Computed values

| crystal | method | remark | reaction threshold energy from thermochemistry at 0 K [eV] |
|---|---|---|---|
| the gas-phase dissociative ionization e⁻ + InCl3(AsH3) → InCl2(AsH3)⁺ + Cl + 2 e⁻ | CCSD(T)//ωB97X-D3(BJ) | not checked against measurements | 10.92 |
| gas-phase electron-impact dissociative ionization e + YH3 → YH2⁺ + H + 2e | ωB97M-V//ωB97X-D3(BJ) | not checked against measurements | 9.26 |